First-principles data

Compound & Symmetry & Case & Theory & Remark & Result \\
\hline
C$_{26}$H$_{10}$F$_2$N$_4$S$_2$ & P$\bar{1}$ & at 1 GPa & DFT-LDA & doubtful & hole effective mass (harmonic mean over directions) 2.008 m_0 \\
K$_2$ZrTaN$_6$ & Fm$\bar{3}$m & - & DFT (PBEsol) & - & formation energy per atom 0.2 eV atom⁻¹ \\
Hf$_4$SnS$_7$Se$_3$ & P3m1 & +2.4% uniaxial strain along [11-20] & B1WC & - & computed E$_g$ (direct) 2.088 eV \\
ScCu$_2$GeP & I4mm & - & r2SCAN meta-GGA & - & average volume per atom 15 Å³/atom \\
MgSc$_2$N & P6$_3$/mmc & - & MACE-MPA-0 (machine-learned potential) & - & incompressibility 64 GPa \\
C$_2$H$_5$F$_6$N$_2$As & P2$_1$/c & - & HSE06+D3 & - & computed band-gap energy 7.6 eV \\
La$_2$AsSe & Pmmn & - & r2SCAN meta-GGA & - & computed band-gap energy 0.0 eV \\
FeCoNi3 & R3m & at 8 GPa & BEEF-vdW & - & magnetization M 1.2 μB per atom \\